{"compound": "InGa4AlP6", "space_group": "R3, No. 146", "system": "+2% biaxial strain parallel to (0001), zero out-of-plane strain", "method": "DFT (PBEsol)", "calculated energy band gap [eV]": 0.97}